Simulation summary

Formula, Symmetry, System, Method, Dilute heat of solution of Sn [eV], Sn solution enthalpy at saturation [eV], Relaxation volume of the Sn solute [Å3]
Ti3AlC4, Pm-3m, isolated Sn solute atom, r²SCAN, 2.06, 2.06, 6.7